Al(CH₃)F adsorbed on the Al-terminated Al₃Ta(110) surface | rev-vdW-DF2 | shortest bond from adsorbate Al to surface Ta: 2.69 Å | shortest bond from adsorbate Al to surface Al: 2.80 Å | shortest bond from adsorbate F to surface Al: 1.90 Å | Al-C bond length within the adsorbate: 1.96 Å | C-H bond length within the adsorbate: 1.10 Å | Al-F bond length within the adsorbate: 1.86 Å